Calculated properties

Formula  System  Theory  Remark  Result
surface reaction CH3CHCH_ads → CH3CCH_ads + H_ads on single-crystal Mo(110)  -  optB88-vdW//rev-vdW-DF2  not checked against measurements  reaction energy with each species adsorbed separately -1.16 eV
a-SiO2 slab with 4.1 surface OH per nm²  reaction O-[C3H9Si]* + Hf(OiPr)4 → O-Hf(OiPr)3* + [C3H9Si]OiPr (Hf(OiPr)4 = tetraisopropoxohafnium) at a full inhibitor layer of (dimethylamino)trimethylsilane (bound by SiMe3(NMe2) + H* → SiC3H9* + C2H7N; 2.8 per nm²), A = 1.45 nm² per cell  optB88-vdW//r²SCAN+rVV10  not checked against measurements; one patch of a glass that a learned potential made; the slab has a lower form  E(adsorbed products) − E(separated reactants) -1.09 eV
clean (0001) facet of Ru  reaction Ru(tmm)(CO)3 → Ru(tmm)(CO)2* + CO* (Ru(tmm)(CO)3 = tricarbonyl(trimethylenemethane)ruthenium) at a full inhibitor layer of ethanethiol (bound by EtSH → C2H5S* + ½ H2; 6.3 per nm²), A = 1.57 nm² per cell  r²SCAN+rVV10  not checked against measurements; a spectator ligand has slipped on or left its metal; the inhibitors move aside, over an unknown barrier  E(adsorbed products) − E(separated reactants) 1.98 eV
elementary step CH2CHCCHCHCHC* + O* → CHCHCCHCHCHC* + OH* on Rh(111)  -  rev-vdW-DF2  not checked against measurements  reaction energy with each species adsorbed separately 0.16 eV
TiN(111) terminated by a full O overlayer where the next N plane would sit, with one H per three O  reaction O-H* + MoCl5 → O-MoCl4* + HCl at a full inhibitor layer of trimethoxy(propyl)silane (bound by Si(nPr)(OMe)3 + H* → SiC5H13O2* + CH4O; 1.8 per nm²), A = 1.62 nm² per cell  r²SCAN+rVV10  not checked against measurements  E(adsorbed products) − E(separated reactants) -1.19 eV; overall energy change of reaction from isolated reactants to isolated products -0.79 eV
reaction H2O* + O* → 2 OH* on Sc/Si-terminated ScSi(010) (axes c < a < b)  -  rev-vdW-DF2  not checked against measurements; the program warned about an electronic state  reaction energy with each species adsorbed separately -1.20 eV
Si(111) with one H on each top Si atom  etch step (*Si)2SiCl2 → the surface without it + SiCl2(g) (SiCl2 leaving; once the site has reacted with 1 HCl), surface area of 1.15 nm² per cell  rev-vdW-DF2//r²SCAN+rVV10  r2SCAN+rVV10 missed its lab check on desorption  E_rxn to the isolated products 2.69 eV; product desorption energy 0.47 eV
hydroxylated monoclinic HfO2(-111) with 2.3 terminal and 2.3 bridging OH/nm²  reaction O-H* + Si(nPr)Cl3 → O-Si(nPr)Cl2* + HCl (first ligand exchange), A = 1.31 nm² per surface cell  rev-vdW-DF2//r²SCAN+rVV10  not checked against measurements  reaction energy after desorption of the gaseous product, relative to the separated reactants -0.85 eV; E(separated products, best site found) − E(separated reactants) -0.90 eV; reaction energy to the adsorbed product state, referenced to the separated reactants, before desorption -1.43 eV; desorption energy of the gaseous product 0.58 eV
clean GaAs(001)-β2(2×4)  reaction AsH3(g) → AsH2* + H* (dissociative adsorption) at the two atoms of one dimer (bare As and bare As), the dimer is a top one, 2.55 nm² cell  r²SCAN+rVV10  not checked against measurements  energy of the product relative to the separated reactants 1.28 eV
clean (111) facet of Cu  reaction [C4H9S]* + Zr(NMe2)4 → NMe2* + [C4H9S]Zr(NMe2)3* (Zr(NMe2)4 = tetrakis(dimethylamido)zirconium) at a full inhibitor layer of butanethiol (bound by BuSH → C4H9S* + ½ H2; 6.1 per nm²), A = 1.48 nm² per cell  optB88-vdW//r²SCAN+rVV10  not checked against measurements; a product has no bond to the surface, and might desorb; a surface atom is drawn up, over an unknown barrier  E(adsorbed products) − E(separated reactants) 1.64 eV; overall energy change of reaction from isolated reactants to isolated products 3.85 eV